[r2SCAN meta-GGA] PdAg₃Zn₄ (space group Pmna): interband ε2 at 0.5 eV = 99, interband ε2 at 0.75 eV = 67, interband ε2 at 1 eV = 39, interband ε2 at 1.25 eV = 19, interband ε2 at 1.5 eV = 13, interband ε2 at 2 eV = 10
[r2SCAN meta-GGA] Ti₃AuN (space group Cmcm): absorption cross section per particle volume (C_abs/V) for a small sphere immersed in water, 400 to 700 nm = 16 μm²/μm³, absorption cross section per particle volume (C_abs/V) for a small sphere immersed in water, 700 to 1350 nm = 4.6 μm²/μm³
[HSE06 hybrid DFT] CdIrTeO₆ (space group P3̄1c): magnitude of the largest Ir magnetic moment within atomic spheres = 0.49 μB, magnitude of the largest O magnetic moment within atomic spheres = 0.12 μB
[r2SCAN+rVV10] CsRb₂At₃ (space group P3̄m1): absolute value of the nuclear quadrupole coupling constant of rubidium = 1.15 MHz, highest nuclear quadrupole resonance frequency of rubidium = 0.573 MHz
[r2SCAN+U+rVV10] RbLiVCl₆ (space group P312): VB effective density of states at room temperature = 3.4e+20 per cm³, separation of the two highest valence bands in the VBM spin channel = 0.43 eV, E_VBM − E_VBM(opposite spin) = 0.55 eV
[r2SCAN meta-GGA] MgPdAl (space group Pnma): unscreened Drude ħω_p = 5.69 eV, minimum unscreened plasma energy over polarizations = 4.84 eV, lowest plasmon energy ħω_pl = 15.59 eV, plasmonic quality factor −ε1/ε2 at 633 nm = 0.97, solar absorptivity of the opaque material = 28 %, T_lum (film thickness 10 nm) = 32 %
[r2SCAN meta-GGA] La₂Ru₂Cu (space group Immm) (remark: elastically unstable): C11 = 117 GPa, C12 = 102 GPa, C13 = 61.5 GPa, C22 = 152 GPa, C23 = 73.9 GPa, C33 = 161 GPa
[r2SCAN meta-GGA] MgPd2Sb (space group P63/mmc): ρλ product along the least favorable axis = 20.8 ×10⁻¹⁶ Ω m²